Q: What does DFT (PBEsol) give for In_Sn (site 1 of 4) in Sn4GeS4Se (Cm) (1 out of 12) (remark: doubtful)?
A: The total magnetic moment per cell is 0.063 μ_B and the max. atomic spin moment m_s is 0.011 μ_B.

Task: estimate the r2SCAN+rVV10 result for Re_Si in Ni2SiO4 spinel (1 out of 8) (remark: doubtful).
Answer: total magnetic moment per cell 29 μ_B and max. atomic spin moment m_s 1.682 μ_B

Task: estimate the r2SCAN meta-GGA result for Nb_Mg in zinc-blende MgSe (F-43m) (1 out of 27).
Answer: total magnetic moment per cell 3 μ_B and max. atomic spin moment m_s 1.936 μ_B

Q: What does r2SCAN+rVV10 give for S substituting for O (site 1 of 2) in Ca5VO6 (C2/m) (1 in 24) (remark: not the ground state)?
A: The total magnetic moment per cell is 12 μ_B and the max. atomic spin moment m_s is 2.422 μ_B.

Task: estimate the vdW-DF2 result for In_Mo (site 4 of 4) in Mo4S7Te (P3m1) (1 out of 12) (remark: doubtful).
Answer: total magnetic moment per cell 0.001 μ_B and max. atomic spin moment m_s 0.000 μ_B

Task: estimate the vdW-DF-cx result for Cl_I (site 1 of 4) in Rb2FeI4 (P21) (1 out of 16).
Answer: total magnetic moment per cell 16 μ_B and max. atomic spin moment m_s 3.470 μ_B

Task: estimate the TM result for Fe_Ni (next to 6 Al, 2 Cu and 6 Ni) in Ni6CuAl5 (Immm) (16.7% Fe doping) (remark: doubtful).
Answer: total magnetic moment per cell 1.245 μ_B and max. atomic spin moment m_s 1.196 μ_B

Task: estimate the DFT (PBEsol) result for neutral Ba_i in zhangpeishanite (BaFCl) (24 atoms/cell).
Answer: total magnetic moment per cell 1.927 μ_B and max. atomic spin moment m_s 0.196 μ_B

Q: What does DFT-LDA give for Pt substituting for Ni in NiC2N2S2 (C2/m) (1 in 4)?
A: The total magnetic moment per cell is 5.955 μ_B and the max. atomic spin moment m_s is 1.227 μ_B.

Q: What does WC give for a neutral Sb vacancy in YZnSbO (P4/nmm) (32-atom cell) (remark: doubtful)?
A: The total magnetic moment per cell is 0.000 μ_B and the max. atomic spin moment m_s is 0.000 μ_B.

Task: estimate the DFT (PBEsol) result for Ga_Hg in RbNaHg2Br6 (R-3) (1 out of 8).
Answer: total magnetic moment per cell 1 μ_B and max. atomic spin moment m_s 0.354 μ_B

Q: What does DFT (PBEsol) give for neutral V_Li (6-fold site) in Li2CrCl4 (C2/c) (28 atoms/cell) (remark: not the ground state)?
A: The total magnetic moment per cell is 15 μ_B and the max. atomic spin moment m_s is 3.422 μ_B.

Task: estimate the mBEEF result for Re substituting for Sn in α-PbO2-type SnO2 (1 in 8).
Answer: total magnetic moment per cell 3 μ_B

Q: What does LMBJ give for Sb substituting for Mg in MgSiO3 post-perovskite (Cmcm) (1 in 12)?
A: The total magnetic moment per cell is 1 μ_B and the max. atomic spin moment m_s is 0.326 μ_B.

Q: What does DFT (PBEsol) give for neutral N_i in Ga5AlN6 (C222) (24 atoms/cell)?
A: The total magnetic moment per cell is 1 μ_B and the max. atomic spin moment m_s is 0.348 μ_B.

Q: What does DFT (PBEsol) give for Se_Si (site 1 of 3) in open-framework Si (Si24) (1 out of 36) (remark: doubtful)?
A: The total magnetic moment per cell is 0.450 μ_B and the max. atomic spin moment m_s is 0.037 μ_B.

Task: estimate the DFT (PBEsol) result for a substitutional vanadium impurity at the Sn site in stannite Cu2HgSnS4 (1 out of 4) (remark: doubtful: the moment doesn't fit the electron count, so bands are partly filled on this k-mesh).
Answer: total magnetic moment per cell 0.771 μ_B and max. atomic spin moment m_s 0.834 μ_B

Task: estimate the BEEF-vdW result for Sn_Co in Mg2CrCo3S8 (R-3m) (1 out of 6) (remark: not the ground state).
Answer: total magnetic moment per cell 7.003 μ_B and max. atomic spin moment m_s 2.831 μ_B

Task: estimate the r2SCAN+D4 result for neutral Cs_Sr in Cs2SrMgBi2 (P-4m2) (24 atoms/cell).
Answer: total magnetic moment per cell 1 μ_B and max. atomic spin moment m_s 0.150 μ_B

Q: What does r2SCAN meta-GGA give for a neutral Sr vacancy in Sr2LuNbO6 (P21/c) (40-atom cell)?
A: The total magnetic moment per cell is 2 μ_B and the max. atomic spin moment m_s is 0.216 μ_B.

Task: estimate the r2SCAN meta-GGA result for neutral H_i in Mg5NiO6 (C2/m) (36 atoms/cell).
Answer: total magnetic moment per cell 5 μ_B and max. atomic spin moment m_s 1.641 μ_B

Q: What does DFT (PBEsol) give for neutral V_Ga in a sheet of GaBNP (32 atoms/cell) (remark: doubtful)?
A: The total magnetic moment per cell is 0.105 μ_B and the max. atomic spin moment m_s is 0.019 μ_B.

Task: estimate the r2SCAN meta-GGA result for neutral Pt_Sc in Sc2VPt9 (P4/mmm) (24 atoms/cell) (remark: doubtful).
Answer: total magnetic moment per cell 2.075 μ_B and max. atomic spin moment m_s 1.377 μ_B

Q: What does r2SCAN meta-GGA give for N substituting for O in Hg5O4Cl2 (Ibam) (1 in 16)?
A: The total magnetic moment per cell is 1 μ_B and the max. atomic spin moment m_s is 0.752 μ_B.

Q: What does r2SCAN meta-GGA give for Sn substituting for In (site 1 of 8) in In4P3Sb (P1) (1 in 16) (remark: doubtful)?
A: The total magnetic moment per cell is 0.332 μ_B and the max. atomic spin moment m_s is 0.050 μ_B.

Task: estimate the TASK result for Te_V in zircon-type ScVO4 (I41/amd) (1 out of 8).
Answer: total magnetic moment per cell 1 μ_B and max. atomic spin moment m_s 0.154 μ_B

Task: estimate the DFT (PBEsol) result for P substituting for Se (site 5 of 5) in Mg3Cd3Se5Te (P3m1) (1 in 20) (remark: doubtful: the moment doesn't fit the electron count, so bands are partly filled on this k-mesh).
Answer: total magnetic moment per cell 0.555 μ_B and max. atomic spin moment m_s 0.180 μ_B

Q: What does TASK give for Ir substituting for W in scheelite SrWO4 (I41/a) (1 in 4)?
A: The total magnetic moment per cell is 0.999 μ_B and the max. atomic spin moment m_s is 0.451 μ_B.

Task: estimate the B1WC result for Bi_Se in Sr2Mn2OSe2F2 (I4/mmm) (1 out of 8) (remark: doubtful).
Answer: total magnetic moment per cell 0.001 μ_B and max. atomic spin moment m_s 4.385 μ_B

Task: estimate the DFT (PBEsol) result for C substituting for N (site 2 of 3) in Ca3N2 (C2/m) (1 in 12).
Answer: total magnetic moment per cell 1 μ_B

Task: estimate the DFT (PBEsol) result for Ge_I (site 2 of 2) in a sheet of LiInI4O12 (1 out of 8).
Answer: total magnetic moment per cell 1 μ_B and max. atomic spin moment m_s 0.308 μ_B

Task: estimate the DFT (PBEsol) result for Mn_Fe in FeGa3 (P42/mnm) (1 out of 8).
Answer: total magnetic moment per cell 1 μ_B and max. atomic spin moment m_s 0.808 μ_B